With PET-MAD-S 1.6 (machine-learned potential), we obtain for rhombohedral Pb4Se3Te (#160) a volume per atom of 31.8 Å³ per atom.
Calculations on a neutral vacancy on the Mo sublattice in a sheet of MoSe4Ta (supercell size: 36 atoms) with r2SCAN meta-GGA yield an electronic DOS in a window of about ±0.4 eV centered on the Fermi energy of 0.473 states/eV per atom.
Calculations on neutral interstitial In in monoclinic In3P2Sb (#3) (supercell size: 24 atoms) with r2SCAN meta-GGA yield a maximum change in position of a host atom of 0.391 Å.
With GGA-PBEsol, we obtain for cubic AlCoCu (#216) an a-axis lattice constant of 5.465 Å, a density ρ of 6.082 g/cm³, a mean NN distance of 2.366 Å and a minimum nearest-neighbour distance of 2.366 Å.
With GGA-PBE, we obtain for a Sn-on-In substitution in monoclinic InO7ScSi2 (#5) (1/4 substitution) a calculated largest energy gap near the Fermi level of 2.428 eV and a calculated occupied-unoccupied gap of 0.000 eV.
Calculations on the (100) surface plane of rutile vanadium dioxide (#136) (4.6 Å slab) with GGA-PBE yield a magnetization M of 0.33 μB per atom.
With HSE06 hybrid DFT, we obtain for trigonal Mo2S2SeTe (#156) a calculated occupied-unoccupied gap of 0.000 eV.
With GGA-PBE, we obtain for BaPbHfSnO6 (I-4) (remark: doubtful) an orientationally averaged effective hole mass (harmonic average) of 2.148 m₀.
Calculations on monoclinic CoRh (#12) with r2SCAN meta-GGA yield a magnetization M of 1.35 μB per atom.
Calculations on a 2D sheet of aluminum nitride (AlN) with HSEsol yield a calculated E_gap of 4.04 eV.
Calculations on a 2D sheet of monoclinic CaI6Mg2 (#12) (2-layer stack) with DFT-LDA yield an E_vac − E_CBM of 3.30 eV.
With GGA-PBE, we obtain for cubic Al3InN4 (#221) a volume per atom of 9.8 Å³ per atom.
With GGA-PBE, we obtain for rhombohedral Cd3HgSe8Zn4 (#160) a single-crystal elastic constant C33 of 90.69 GPa, a single-crystal elastic constant C44 of 17.22 GPa, a Γ-point frequency of the computational cell's topmost phonon branch of 197.4 cm-1, a mixing energy relative to CdZnSe2 and HgZnSe2 in the R3m structure of 0.386 meV atom⁻¹, an isotropic Poisson ratio (VRH) of 0.326 and a polycrystalline P-wave velocity of 3.656 km/s.
Calculations on tetragonal HfNb2O8Zr (#121) with GGA-PBE (remark: doubtful) yield an electronic DOS in a window of about ±0.4 eV centered on the Fermi energy of 0.507 states/eV per atom.
With DFT-LDA, we obtain for the (11-20) surface of SnGe (P63/mmc) (6.2 Å film) a work function φ of 4.53 eV.
With PBEsol+U, we obtain for Cu substituting for Mg in MgSiO3 (C2/m) (1 in 6) (remark: doubtful) a calculated largest energy gap near the Fermi level of 1.887 eV. In experiments on undoped MgSiO3 (enstatite, Pbca), the band gap is 8.8 eV (300 K, normal-incidence specular reflectance).